Calculated properties

| crystal | space group | functional | total spin magnetization with SOC [μB per formula unit] |
|---|---|---|---|
| monoclinic BiRhSr<sub>4</sub> | C2/c | r2SCAN meta-GGA | 0.19 |
| Ta2Ni9Sn | P4/mmm | r2SCAN meta-GGA | 0.97 |